First-principles data

1. RbK4F5, (110) film, about 11 Å thick ({321} on the underlying cubic axes): DFT-PBEsol ionization potential (IP) 5.4 eV
2. orthorhombic KO(110) (Cmce), 4.8 Å thick film: r2SCAN+D3(BJ)-ATM ionization potential (IP) 2.3 eV
3. monoclinic Cd₂Rb₂SSe₂(110) (C2/m), 8.1 Å thick film: hybrid DFT (HSE06) ionization potential (IP) 4.8 eV
4. monoclinic CaI₆Th (C2/m), free-standing 2D crystal, thickness of 3 layers: HSE06+D3(BJ) ionization potential (IP) 7.1 eV
5. orthorhombic CoO₃Te(001) (Pnma), 5.3 Å thick film: DFT (r2SCAN) (remark: not the ground state) ionization potential (IP) 4.7 eV
6. orthorhombic GeKNO(100) (Pca2₁), 14.4 Å thick film: r2SCAN+rVV10 ionization potential (IP) 5.0 eV
7. TaMoSe3Te (Cm), sheet, 1 layer: r2SCAN+D3(BJ) ionization potential (IP) 5.4 eV
8. monoclinic Br₂S₂Zr (C2/m), free-standing 2D crystal, thickness of 2 layers: r2SCAN+D3(BJ)-ATM ionization potential (IP) 6.4 eV
9. O₅Sr₂Zn₃, (010) surface slab, slab thickness of about 8 Å, indexed in the ordered cell, Zn atoms nearest the surface replaced with Cd: vdW-DF-cx ionization potential (IP) 4.2 eV
10. hexagonal ordered Cs₀.₅Rb₀.₅LaO₂(112̄0) (P6̄m2), 5.6 Å thick film: DFT-PBEsol ionization potential (IP) 2.4 eV
11. KNa₂P, (110) surface slab, thickness: approx. 8 Å, indexing: ordered cell: HSE12 ionization potential (IP) 3.3 eV
12. AgAs2 (P21/c), (100) surface, 11.7 Å film: hybrid DFT (HSE06) ionization potential (IP) 4.6 eV
13. orthorhombic CdTe₃Zn₂(010) (Imm2), 13.2 Å thick film: HISS ionization potential (IP) 6.0 eV
14. BaN₂Zr, (100) surface slab, approximately 10 Å thick, with Pb on the outermost Ba sites: sX-LDA ionization potential (IP) 4.6 eV
15. tetragonal ordered PbSe₀.₅Te₀.₅(100) (I4₁/amd), 9.4 Å thick film: DFT-PBEsol ionization potential (IP) 4.4 eV
16. rhombohedral Mo₂O₁₁TaV (R3m), free-standing 2D crystal, 1-layer-thick film: r2SCAN+D3(BJ) (remark: doubtful) ionization potential (IP) 9.1 eV